DFT results

non-crystalline In–Ga–Zn oxide with [In]:[Ga]:[Zn] = 5:1:3, 40 In atoms, no defects, quench #3; r2SCAN (remark: not checked against measurements; a learned potential made the glass); rms deviation of per-atom initial-state In 1s shifts from their mean: 0.21 eV; lowest initial-state In 1s core-level shift (CLS) with respect to the mean binding energy: -0.52 eV; maximum initial-state In 1s binding-energy shift relative to the mean over these atoms: 0.34 eV
gaseous Ti(OH)3, name: trihydroxotitanium; ωB97M-V//ωB97X-D3(BJ); E(cation, optimized) − E(cation, neutral geometry): -0.36 eV
BN [F-43m], substitutional Sb impurity at the B site ($\mathrm{Sb_{B}}$), q = +1, 1 unpaired spin, without phonon-carrier scattering; PBEsol (partly with r²SCAN force constants) + T-matrix and Boltzmann transport (remark: the same calculation in r2SCAN missed its lab check on dopants that give free carriers; the defect's scattering is probably a little low; leaves out scattering by the defect's spin or reorientation; from a small supercell, whose images affect the defect strongly); defect concentration n$_d$ that lowers κ$_L$ by 10% at 300 K: 2.1e+18 cm⁻³; defect concentration n$_d$ that lowers κ$_L$ by 50% at 300 K: 3.5e+19 cm⁻³
Ir(111) with 5.9 Cl per nm² on its terrace, etch step *IrCl3 + *Cl → IrCl4(g) (the Ir is an adatom, and takes Cl from the terrace), 1.02 nm² cell; RPBE//r²SCAN+rVV10 (remark: not checked against measurements); ΔE$_{rxn}$ (to adsorbed products): 0.58 eV; ΔE$_{reaction}$ (product adsorbed, most stable form found): 0.30 eV
decomposition of chemisorbed or physisorbed CHNH to surface-bound CNH and H on Al/Ir-terminated IrAl(110); rev-vdW-DF2; r(C···H) of the scissile bond in the transition structure: 1.44 Å; magnitude of the imaginary frequency at the transition state in the rigid-slab approximation: 713 1/cm; net charge on the adsorbate at the saddle point (Bader partitioning): -0.74 e; ZPE correction to the forward barrier: -0.17 eV
the reaction SiBr3I* → SiBr2I* + Br* on Si-terminated ZrSi2(021) (axes c < a < b); optB88-vdW//rev-vdW-DF2 (remark: the same calculation in rev-vdW-DF2 missed its lab check; the path may rise further; only an estimate, as no saddle converged); E$_a$ from the adsorbed reactant: 0.03 eV; apparent activation energy relative to the gas-phase reactant: -0.83 eV
hydrolysis of the Ti–O bond in the TiO$_2$ cluster model TiF$_3$-OTi(OH)$_3$ by H2O in aqueous solution, hydrolysis in pure water, 3 additional explicit water molecules; ωB97M-V/SMD//B3LYP-D4 (remark: this method missed its lab check; the metal has fewer neighbors than in many solids, so may react far more easily than its film; the metal may hold too few waters; ωB97M-V's barriers on metals are below measured ones; forms with a further bridge, which can be much lower, were left out); gas-phase ΔE$_{el}$ part of the activation Gibbs energy at 25 °C: 82.9 kJ/mol; solvation contribution to the Gibbs free energy of activation (implicit solvent, 25 °C): -24.9 kJ/mol; ΔZPE term of the free-energy barrier ΔG‡ at 25 °C: -3.7 kJ/mol; thermal enthalpy part of the Gibbs energy barrier at 25 °C: -3.3 kJ/mol; entropic contribution (−TΔS‡) to the Gibbs free energy of activation at 25 °C: 7.0 kJ/mol
non-crystalline In–Ga–Zn oxide with [In]:[Ga]:[Zn] = 10:1:1, In atom (bonded to 5 O; 3.89 Å from the defect) at an O vacancy (charge +2; the missing O was bonded to 3 In and 1 Zn; nearest metals Zn at 2.1 Å, In at 2.2 Å, In at 2.3 Å, In at 2.3 Å and Ga at 3.4 Å); LAK on r²SCAN geometries (remark: such values missed their lab check, which had only other elements; a learned potential made the glass); C_Q(¹¹⁵In): -312 MHz
amorphous Ga-Zn oxide (Ga:Zn = 1:1), Zn atom (bonded to 4 O; 3.14 Å from the defect) at an O vacancy holding one H (charge -1; as H on metal; the missing O was bonded to 2 Ga and 2 Zn; nearest metals Ga at 1.5 Å, Ga at 1.6 Å, Zn at 1.9 Å, Zn at 2.4 Å and Zn at 2.9 Å); r2SCAN (remark: not checked against measurements; a learned potential made the glass; metals trap two of the electrons, and in HSE06 such forms are almost never as stable as charge +1; without the cell's charged background, about 0.2 eV higher per unit of positive charge; with the core hole its sign may differ); initial-state Zn 1s core-level binding energy shift relative to the Zn average in the defect-free film: 0.16 eV; change in the atom's initial-state Zn 1s binding energy on introducing the defect: 0.00 eV
amorphous InGaZnO$_4$ with 6.9 OH/nm², reaction O-H* + HfCl4 → O-HfCl3* + HCl at a full inhibitor layer of aniline (bound by aniline + OH* → C6H6N* + H2O; 4.3 per nm²), less one molecule per cell,, A = 1.16 nm², P = 10 Pa; transition-state theory on optB88-vdW//r²SCAN+rVV10 (remark: not checked against measurements; from a constrained structure, not a true saddle; one patch of a glass that a learned potential made; the slab has a lower form; with estimated vibrations); activation energy of the reaction from the adsorbed state, from the local Arrhenius slope at 250 °C: 0.92 eV; log10 of the first-order rate constant for reaction of the adsorbed species, in s⁻¹, at 250 °C: 4.3; log10 of the reactive sticking coefficient at 250 °C: -2.1
ZrAl3-type Pd$_3$In, crystal structure from r2SCAN; PBEsol; a-axis ρ₀λ figure of merit in the constant-mean-free-path approximation: 30.9 ×10⁻¹⁶ Ω m²; product of bulk resistivity and electron mean free path for current along c, with constant mean free path: 39.6 ×10⁻¹⁶ Ω m²; ρλ product (constant mean free path, from the direction-averaged conductivity): 33.4 ×10⁻¹⁶ Ω m²
the reaction CH3N(C)CH2C* → CH3N(C)CHC* + H* on Ni(111); RPBE//rev-vdW-DF2; E$_a$ from the adsorbed reactant: 1.13 eV